When ZrNb3C4 in R-3m is calculated with DFT (r2SCAN), the density is 7.44 g/cm³, the energy above competing phases is 9 meV/atom, the cohesive energy is 7.67 eV/atom and the states at Fermi level is 0.34 per eV per atom.